[PBEsol] cubic LaSi3 [#221]: ρ = 4.846 g/cm³, average nearest-neighbor distance ⟨dNN⟩ = 3.001 Å, length of lattice vector a = 4.245 Å, mean bond length between the La site and its 12 nearest neighbours = 3.001 Å
[v2-sregTM] monoclinic Co2Ni3Pt3Al4 [#6]: magnetic moment per atom = 0.29 μ_B/atom
[PBEsol] cubic HfPdNiGa [#216]: atomic volume = 14.8 A^3/atom
[HSE06] tetragonal CsIn3 [#119], -1.5% uniaxial strain along [001]: calculated VBM–CBM gap = 0.24 eV
[TPSS] orthorhombic SnGeO4 [#65], +2.4% biaxial strain in the (100) plane: atomic volume = 11.3 A^3/atom
[PBEsol+DMFT] Y2MnPt4As3 [P-4m2], on the lattice of Y2MnNi4As3: largest persistent d-electron local moment in the paramagnet = 3.122 Bohr magnetons, largest instantaneous d-shell moment m_inst = 3.355 Bohr magnetons
[r2SCAN] tetragonal Fe4CoPd3 [#123]: magnetic moment per atom = 1.91 μ_B/atom
[r²SCAN+D3(BJ)] ZrSnPt3Se10 [P3m1]: length of lattice vector a = 3.755 Å, unit-cell edge length c = 28.02 Å, ρ = 7.691 g/cm³, average nearest-neighbor distance ⟨dNN⟩ = 2.586 Å, distance from zirconium to the closest atom in its first coordination shell = 2.682 Å, first-shell Zr bond distance (max.) = 2.688 Å